Simulation summary

Task: estimate the r2SCAN meta-GGA result for Ca2MgC3O9 (P31c, no. 159).
Answer: rms displacement along one axis at 298 K (Ca) 0.095 Å, rms displacement along one axis at 298 K (Mg) 0.087 Å, rms displacement along one axis at 298 K (C) 0.089 Å and rms displacement along one axis at 298 K (O) 0.113 Å

Task: estimate the r2SCAN meta-GGA result for InCo2Nb2Sb (I-42d, no. 122).
Answer: rms displacement along one axis at 298 K (Nb) 0.061 Å, rms displacement along one axis at 298 K (Co) 0.062 Å, rms displacement along one axis at 298 K (In) 0.065 Å and rms displacement along one axis at 298 K (Sb) 0.061 Å

Q: What does r2SCAN+U give for VCaF4 (C2/c, no. 15)?
A: The rms displacement along one axis at 298 K (Ca) is 0.082 Å, the rms displacement along one axis at 298 K (V) is 0.078 Å and the rms displacement along one axis at 298 K (F) is 0.106 Å.

Q: What does r2SCAN+U give for Mg6NiO8 (Fm-3m)?
A: The rms displacement along one axis at 298 K (Mg) is 0.064 Å, the rms displacement along one axis at 298 K (Ni) is 0.048 Å and the rms displacement along one axis at 298 K (O) is 0.063 Å.

Q: What does r2SCAN+rVV10 give for Bi2Sr2Ba (P-3m1, no. 164)?
A: The rms displacement along one axis at 298 K (Ba) is 0.135 Å, the rms displacement along one axis at 298 K (Sr) is 0.138 Å and the rms displacement along one axis at 298 K (Bi) is 0.130 Å.

Task: estimate the r2SCAN+U result for Mg2VO3 (P-3m1).
Answer: rms displacement along one axis at 298 K (Mg) 0.063 Å, rms displacement along one axis at 298 K (V) 0.057 Å and rms displacement along one axis at 298 K (O) 0.064 Å

Q: What does r2SCAN+rVV10 give for CdSb2 (I4122)?
A: The rms displacement along one axis at 298 K (Cd) is 0.160 Å and the rms displacement along one axis at 298 K (Sb) is 0.119 Å.

Task: estimate the r2SCAN meta-GGA result for Rh2YB2C (I4/mmm, no. 139).
Answer: rms displacement along one axis at 298 K (Y) 0.088 Å, rms displacement along one axis at 298 K (Rh) 0.065 Å, rms displacement along one axis at 298 K (B) 0.079 Å and rms displacement along one axis at 298 K (C) 0.080 Å

Q: What does r2SCAN meta-GGA give for Y3SbO7 (Cmcm, no. 63)?
A: The rms displacement along one axis at 298 K (Y) is 0.073 Å, the rms displacement along one axis at 298 K (Sb) is 0.050 Å and the rms displacement along one axis at 298 K (O) is 0.083 Å.

Q: What does r2SCAN meta-GGA give for MoSi2-type PdZr2 (I4/mmm, no. 139)?
A: The rms displacement along one axis at 298 K (Zr) is 0.077 Å and the rms displacement along one axis at 298 K (Pd) is 0.112 Å.

Task: estimate the r2SCAN+U result for Sr6CoRu2O12 (C2/m).
Answer: rms displacement along one axis at 298 K (Sr) 0.082 Å, rms displacement along one axis at 298 K (Co) 0.065 Å, rms displacement along one axis at 298 K (Ru) 0.056 Å and rms displacement along one axis at 298 K (O) 0.094 Å

Task: estimate the r2SCAN+U result for PdNi2F8 (C2/m, no. 12).
Answer: rms displacement along one axis at 298 K (Ni) 0.080 Å, rms displacement along one axis at 298 K (Pd) 0.073 Å and rms displacement along one axis at 298 K (F) 0.109 Å